## amorphous HfO2, Rh on Hf's site, mean over sites
HSE06 results
remark: this method missed its lab check; a learned potential made the glass
vertical level above valence band (charge -1 to 0): 0.91 eV
vertical level below conduction band (charge -1 to 0): 4.75 eV
vertical level above valence band (charge -1 to -2): 5.02 eV
vertical level below conduction band (charge -1 to -2): 0.63 eV
vertical level above valence band (charge -2 to -1): 1.57 eV
vertical level below conduction band (charge -2 to -1): 4.09 eV

## a-ZnSnO3, Co_i defect, mean over sites
HSE06 results
remark: this method missed its lab check; a learned potential made the glass; often inside a band
vertical level above valence band (charge +2 to +3): -0.14 eV
vertical level below conduction band (charge +2 to +3): 2.64 eV

## a-Si2N2O, F_N defect, mean over sites
HSE06 results
remark: this method missed its lab check in oxides; a learned potential made the glass; only 2 of 6 sites gave a value
vertical level above valence band (charge -1 to 0): 2.41 eV
vertical level below conduction band (charge -1 to 0): 2.47 eV

## a-LaAlO3, Ag_i defect, mean over sites
HSE06 results
remark: this method missed its lab check; a learned potential made the glass
vertical level above valence band (charge +3 to +2): 2.88 eV
vertical level below conduction band (charge +3 to +2): 2.40 eV

## a-SiN1.333, C_i defect, mean over sites
HSE06 results
remark: this method missed its lab check in oxides; a learned potential made the glass; only 1 of 6 sites gave a value
vertical level above valence band (charge +3 to +2): 0.92 eV
vertical level below conduction band (charge +3 to +2): 3.51 eV

## a-ZrSiO4, Ag_i defect, mean over sites
HSE06 results
remark: this method missed its lab check; a learned potential made the glass; only 2 of 6 sites gave a value
vertical level above valence band (charge +3 to +2): 3.37 eV
vertical level below conduction band (charge +3 to +2): 2.25 eV

## a-AlN, Ir_Al defect, mean over sites
HSE06 results
remark: this method missed its lab check in oxides; a learned potential made the glass
vertical level above valence band (charge +2 to +1): 1.51 eV
vertical level below conduction band (charge +2 to +1): 1.99 eV
vertical level above valence band (charge +1 to 0): 1.96 eV
vertical level below conduction band (charge +1 to 0): 1.56 eV
vertical level above valence band (charge 0 to +1): 0.34 eV
vertical level below conduction band (charge 0 to +1): 3.18 eV

## amorphous In2O3, interstitial Ag, mean over sites
HSE06 results
remark: this method missed its lab check; a learned potential made the glass; often inside a band
vertical level above valence band (charge +2 to +3): -0.45 eV
vertical level below conduction band (charge +2 to +3): 2.56 eV
vertical level above valence band (charge +2 to +1): 2.18 eV
vertical level below conduction band (charge +2 to +1): -0.06 eV
vertical level above valence band (charge +1 to +2): -0.11 eV
vertical level below conduction band (charge +1 to +2): 2.21 eV

## amorphous Hf2Si2O5N2, Se on O's site, mean over sites
HSE06 results
remark: this method missed its lab check in oxides; a learned potential made the glass; only 3 of 6 sites gave a value
vertical level above valence band (charge -1 to 0): 3.08 eV
vertical level below conduction band (charge -1 to 0): 1.43 eV

## amorphous TeO2, interstitial C, mean over sites
HSE06 results
remark: this method missed its lab check; a learned potential made the glass; only 1 of 6 sites gave a value
vertical level above valence band (charge -1 to -2): 3.16 eV
vertical level below conduction band (charge -1 to -2): 0.71 eV
vertical level above valence band (charge -2 to -1): 1.43 eV
vertical level below conduction band (charge -2 to -1): 2.45 eV

## amorphous HfSiO4, interstitial Ag, mean over sites
HSE06 results
remark: this method missed its lab check; a learned potential made the glass; only 2 of 6 sites gave a value
vertical level above valence band (charge +1 to +2): -0.47 eV
vertical level below conduction band (charge +1 to +2): 6.49 eV

## amorphous SnO2, interstitial Cl, mean over sites
HSE06 results
remark: this method missed its lab check; a learned potential made the glass
vertical level above valence band (charge 0 to +1): 0.04 eV